Simulation summary

At the DFT-HSE06 level, a vacancy on the gallium sublattice (VGa) in GaN (charge -2, spin 1/2, about Cs symmetry, nucleus: Ga with 4 N at 1.85 to 1.98 Å, 3.86 Å from the atom with the most spin, mean of 2 alike) shows a CQ(⁶⁹Ga) of -30.5 MHz, a quadrupolar asymmetry parameter ηQ of 0.19 and a site spin magnetisation (Voronoi-cell integration) of -0.001 electrons.